Computed values

InGaZnO$_{4}$ (amorphous, quench rate = 270 K/ps), O atom (bonded to 1 In, 1 Ga and 2 Zn; 2.92 Å from the defect) at an O vacancy (charge 0; the missing O was bonded to 2 Ga and 1 Zn; nearest metals Zn at 1.6 Å, Ga at 1.8 Å, Ga at 1.8 Å, Zn at 3.2 Å and In at 3.4 Å) by LAK on r2SCAN geometries (remark: such values missed their lab check; a learned potential made the glass) -> NQCC C_Q for ¹⁷O -2.39 MHz